[r²SCAN] Ba4SrH10 (R-3m): calculated least direct gap = 2.38 eV
[r²SCAN] Ba3ScTi2O9 (P-3m1, trigonal): width of hyperbolic range = 0.00 eV, mean interband ε2 from 800 to 2500 nm = 0.87
[r²SCAN + spin-orbit coupling] KNaHfS3 (C2/m): r2SCAN gap with the coupling = 2.55 eV
[r²SCAN] Ba5Nb2O10 (Cmc2_1, orthorhombic): electrons per atom (filled shells, Ba 5p) = 5.9, band centre from the valence band top (filled shells, Ba 5p) = -11.06 eV, electrons per atom (filled shells, Nb 4d) = 2.6, band centre from the valence band top (filled shells, Nb 4d) = -3.66 eV, electrons per atom (filled shells, O 2p) = 5.1, band centre from the valence band top (filled shells, O 2p) = -2.03 eV